DFT results

With r²SCAN+rVV10, we obtain for LiAgSiF6 (P-31c) a mass per unit volume of 3.93 g/cm3, a decomposition energy (negative if stable) of 21 meV/atom and an E_coh of 4.59 eV atom⁻¹.
Calculations on CaYIn (P63/mmc) with r2SCAN yield a mass per unit volume of 4.63 g/cm3, a decomposition energy (negative if stable) of -9 meV/atom, an E_coh of 3.38 eV atom⁻¹ and a density of states at the Fermi energy of 0.15 per eV per atom.